| compound | symmetry | theory | magnetic moment per atom [μ_B/atom] |
|---|---|---|---|
| trigonal VRe2S4Te2 | P3m1 | optPBE-vdW | 0.10 |
| cubic MoNaF6 | Fm-3m | DFT-PBEsol | 0.12 |